{"compound": "surface reaction NH2_ads → NH_ads + H_ads on single-crystal Ir(111)", "method": "harmonic transition-state theory on rev-vdW-DF2", "remark": "this method missed its lab check on barriers", "log10 k_f(200 °C) in s⁻¹": 3.8, "log10 k_f(300 °C) in s⁻¹": 5.5, "log10 k_f(400 °C) in s⁻¹": 6.7, "base-10 logarithm of the per-site reverse rate constant in s⁻¹ at 300 °C and unit coverages": 2.3}
{"compound": "In-Ga-Zn oxide (amorphous, 2:3:1 metal atomic ratio)", "system": "O atom (bonded to 1 In and 2 Ga; 2.62 Å from the defect) at interstitial H (charge -1; as a hydroxyl; nearest metals Zn at 2.5 Å, Ga at 2.6 Å, In at 2.8 Å, In at 2.9 Å and In at 3.0 Å)", "method": "r²SCAN", "remark": "not checked against measurements; a learned potential made the glass; metals trap two of the electrons, and in HSE06 such forms are almost never as stable as charge +1; includes a lasting rearrangement of the glass; without the cell's charged background, about 0.2 eV higher per unit of positive charge; with the core hole its sign may differ", "O 1s binding energy shift without final-state effects, relative to the O average in the defect-free film [eV]": -0.12, "initial-state oxygen 1s core-electron binding energy minus that of the same atom without the defect [eV]": -0.15}
{"compound": "splitting of the silicon–hydrogen bond of Si(GeH3)F2–H (a cluster mimicking SiGe) by HF dissolved in water", "system": "3 additional explicit H₂O, etchant at 1 mol L⁻¹, associative reaction path", "method": "ωB97M-V/C-PCM//B3LYP-D4", "remark": "this method missed its lab check", "activation free energy at 25 °C (largest rise from the reactants or any earlier minimum) [kJ/mol]": 60.6, "base-10 logarithm of the per-bond Eyring rate in s⁻¹ at 25 °C and an etchant concentration of 1 mol L⁻¹": 2.2}
{"compound": "short-circuited SrIrO3(001)/wurtzite AlN(0001)/SrIrO3(001) capacitor with IrO2-terminated electrodes", "system": "8 cation planes thick, cubic perovskite SrIrO3 strained to fit the film, single domain", "method": "RPBE on r2SCAN+rVV10 geometries", "remark": "the same calculation in HSE06 missed its lab check; an electrode reconstructed; an interface reacted", "φ_Bn at the interface where P points from the electrode into the film [eV]": 2.94, "electron barrier height for polarization directed toward the interface [eV]": 2.48, "hole Schottky barrier height with polarization pointing away from the interface [eV]": 1.38, "Schottky barrier for holes Φ_Bp (P toward the contact) [eV]": 1.84}
{"compound": "In-Ga-Zn oxide (amorphous, 1:1:2 metal atomic ratio)", "system": "In atom (with a share of the trapped electrons; neighbours O at 2.13, 2.17 and 2.24 Å; nearest metal Zn at 2.61 Å; 1.51 Å from the defect) at an O vacancy (charge 0; the missing O was bonded to 1 In, 1 Ga and 2 Zn; nearest metals In at 1.5 Å, Zn at 2.2 Å, Zn at 2.3 Å, Ga at 2.7 Å and Zn at 3.5 Å)", "method": "LAK ΔSCF on r2SCAN geometries", "remark": "not checked against measurements; a learned potential made the glass", "In 3d core-level binding energy shift relative to the In average in the defect-free film [eV]": -0.17}
{"compound": "adsorbate-free Au(111) surface", "system": "ordered monolayer of the thiol C12H26S (R-SH → RS* + ½ H2, R = dodecyl), 5.49 molecules/nm², 2 per cell", "method": "optB88-vdW on rev-vdW-DF2 geometries", "remark": "this kind of calculation missed its lab check; without the metal adatoms that real thiolates bind; such changes were mostly too negative; noisy by about 0.05 eV; without the herringbone reconstruction", "work function difference (coated minus uncoated) [eV]": -1.08}
{"compound": "a-GaZnO (Ga:Zn = 1:2)", "system": "O atom (bonded to 2 Ga and 1 Zn; to 2 Ga and 2 Zn without the defect; 3.69 Å from the defect) at an O vacancy holding one H (charge +1; as H on metal; the missing O was bonded to 2 Ga and 1 Zn; nearest metals Ga at 1.8 Å, Zn at 1.9 Å, Zn at 2.5 Å, Ga at 3.2 Å and Zn at 3.6 Å)", "method": "LAK on r2SCAN geometries", "remark": "such values missed their lab check; a learned potential made the glass; includes a lasting rearrangement of the glass", "¹⁷O quadrupolar coupling constant C_Q [MHz]": 2.93}
{"compound": "polar orthorhombic (Pca21) HfO2 with Mg on 3.12% of the cation sites and compensating vacancies on 1.56% of the O sites", "system": "coherently strained (001) film, +1% biaxial, disorder represented by one Hf31MgO63 quasirandom cell, single ferroelectric domain, 1-axis long, 3-axis parallel to the fluorite-referenced polarization", "method": "r²SCAN", "remark": "not checked against measurements", "stiffness tensor element c44 [GPa]": 87, "stiffness tensor element c55 [GPa]": 74, "stiffness tensor element c66 [GPa]": 114}